First-principles data

When Zn2CdGe3As6 [C2] is calculated with SCAN (remark: doubtful: it includes the strain energy of another functional's geometry), the ZnGeAs₂–CdGeAs₂ mixing energy (P-4m2 endmembers as reference) is 6.169 meV atom⁻¹.